SnGeBi₄Te₈ in C2/m by LDA => CBM effective mass 0.11 m_e
Ga₂TeSe in P6₃mc, freestanding sheet, 1-layer slab by r2SCAN+D3(BJ) => CBM effective mass 0.17 m_e